Simulation summary

Task: estimate the PBE0-D3(BJ) result for the gas-phase reaction MgCp(vinyl) → MgCp + vinyl.
Answer: Mg-C bond length to the leaving ligand in the reactant 2.067 Å, total Wiberg-Mayer bond order to the leaving ligand 0.55, relaxed bond force constant k_relaxed for the bond that dissociates 174 N/m, q_Bader(LG), reactant (LG = leaving group) -0.79 e and bond snapping energy (electronic, unrelaxed fragments) 326 kJ mol⁻¹

Task: estimate the PBE0-D3(BJ) result for the gas-phase reaction MgEt2 → MgEt + Et.
Answer: Mg-C bond length to the leaving ligand in the reactant 2.104 Å, total Wiberg-Mayer bond order to the leaving ligand 0.49, relaxed bond force constant k_relaxed for the bond that dissociates 148 N/m, q_Bader(LG), reactant (LG = leaving group) -0.77 e and bond snapping energy (electronic, unrelaxed fragments) 264 kJ mol⁻¹

Task: estimate the PBE0-D3(BJ) result for the gas-phase reaction MgCpPh → MgCp + Ph.
Answer: Mg-C bond length to the leaving ligand in the reactant 2.076 Å, total Wiberg-Mayer bond order to the leaving ligand 0.54, relaxed bond force constant k_relaxed for the bond that dissociates 172 N/m, q_Bader(LG), reactant (LG = leaving group) -0.79 e and bond snapping energy (electronic, unrelaxed fragments) 320 kJ mol⁻¹

Task: estimate the PBE0-D3(BJ) result for the gas-phase reaction Mg(C5Me5)2 → Mg(C5Me5) + C5Me5.
Answer: Mg-C bond length to the leaving ligand in the reactant 2.298 Å, total Wiberg-Mayer bond order to the leaving ligand 0.28, q_Bader(LG), reactant (LG = leaving group) -0.85 e and bond snapping energy (electronic, unrelaxed fragments) 337 kJ mol⁻¹